Calculated properties

- Ba3InSe4Cl in I4/mcm, (110) surface, ending in half a plane of Ba2Cl2 over 2 Se: r²SCAN+rVV10 surface energy per unit area 0.6 J/m²
- Nb₃CuO₈ in P2₁/c, no. 14, copper interstitial: r²SCAN with HSE06 band edges (remark: further charges may be stable) number of singly occupied orbitals in the +1 charge state 0.00, number of singly occupied orbitals in the 0 charge state 1
- barium indium niobate in Fm-3m, no. 225, fluorine on the oxygen site, in the growth limit that most favours this defect: r²SCAN with HSE06 band edges (remark: further charges may be stable) defect formation energy of the +1 charge state for EF at the valence band edge -2.50 eV, defect formation energy of the 0 charge state for EF at the valence band edge 1.66 eV
- A15 V3Si in Pm-3n, (111) surface, ending in half a plane of V over Si: r²SCAN outward relaxation of surface V atoms relative to the slab center -0.13 Å
- Zn₄P₆N₁₂Te in I-43m, no. 217, (2 1 1) facet, outermost layer a half layer of N, subsurface N and, on the other side, outermost layer a half layer of N, subsurface 2 P: r²SCAN mean surface energy γ 2.02 J/m², average isotropic surface stress (positive = tensile) 0.1 N/m
- BiGaTeO6 in P312, neutral O vacancy, O-rich: r²SCAN formation energy without structural relaxation 3.95 eV, total moment difference (final − initial) 0.0 Bohr magnetons
- In₂Sr₂O₅ in C2/m, no. 12, oxygen interstitial, in the growth limit that most favours this defect: r²SCAN with HSE06 band edges defect formation energy of the +1 charge state for EF at the valence band edge 1.33 eV, defect formation energy of the 0 charge state for EF at the valence band edge 1.97 eV, defect formation energy of the -1 charge state for EF at the valence band edge 4.04 eV, defect formation energy of the -2 charge state for EF at the valence band edge 6.29 eV
- GeS₂O₆ in P2₁/c, no. 14, nitrogen on the oxygen site, 4e site at (0.28, 0.17, 0.97), most favorable growth conditions for the defect: r²SCAN with HSE06 band edges defect formation energy at mid-gap 2.98 eV